First-principles data

With rev-vdW-DF2//r2SCAN+rVV10, we obtain for the reaction O-H* + SiH(NMe2)3 → O-SiH(NMe2)2* + HNMe2 (SiH(NMe2)3 = tris(dimethylamino)silane) at a full inhibitor layer of (dimethylamino)trimethylsilane (bound by SiMe3(NMe2) + H* → SiC3H9* + C2H7N; 2.8 per nm²) on a-SiO2 with an OH site density of 4.1 sites/nm² (cell footprint 1.45 nm²) (remark: not checked against measurements; one patch of a glass that a learned potential made; the slab has a lower form) a ΔE_rxn (separated reactants → separated products) of 0.50 eV. Calculations on the breakup of surface-bound COOH into surface-bound CO2 and H fragments on (021)-oriented, Si-terminated C49 TiSi2 (crystal axes chosen so that a < c < b) with RPBE//rev-vdW-DF2 (remark: not checked against measurements) yield a reaction energy with each species adsorbed separately of -0.10 eV. With rev-vdW-DF2, we obtain for the reaction N2H4* → NH2NH* + H* on Ru(0001) precovered with 1.3 PhEt per nm² (1.59 nm² cell, PhEt: ethylbenzene) (remark: not checked against measurements) a reaction energy with each species adsorbed separately of -0.78 eV. Calculations on RhCl(CO)2* → RhCl(CO)* + CO* on Al/Rh-terminated RhAl(110) with r2SCAN+rVV10//rev-vdW-DF2 (remark: this method puts whole depositions too far uphill) yield a reaction energy with each species adsorbed separately of -0.71 eV. With r2SCAN+rVV10//rev-vdW-DF2, we obtain for Mo(OH)Cl4* + H* → MoCl4* + H2O* on Mo(110) (remark: this method puts whole depositions too far uphill) a reaction energy with each species adsorbed separately of 0.47 eV. With r2SCAN+rVV10//rev-vdW-DF2, we obtain for the reaction Cu(acac)* + H* → Cu* + Hacac* on Al-terminated θ-CuAl2(001) (Hacac: acetylacetone (enol), acac: acetylacetonate) (remark: this method puts whole depositions too far uphill; the surface itself rearranges) a reaction energy with each species adsorbed separately of 0.52 eV. With rev-vdW-DF2, we obtain for Al(C2H5)2I* → Al(C2H5)I* + C2H5* on Al/Sc-terminated Al3Sc(111) (remark: this method puts whole depositions too far uphill; an adsorbate has partly split) a reaction energy with each species adsorbed separately of 0.08 eV. With RPBE//r2SCAN+rVV10, we obtain for the etch step (*Ge)(*Si)GeCl2 + Cl2(g) → (*Ge)GeCl3 + *SiCl (Cl2 breaking the Ge-Si back bond; once the site has reacted with 1 Cl2) on dimerized Si0.5Ge0.5(100)-(2×1) with all dimer atoms singly capped by chlorine (at the Ge that starts bonded to Cl at 2.18, Cl at 2.27, Si at 2.44 and Ge at 2.52 Å, whose 2.44 Å bond breaks, 1.22 nm² cell) (remark: not checked against measurements; includes the strain of a crowded layer; one random arrangement of the alloy) an energy change on forming the product from the separated reactants of -1.31 eV.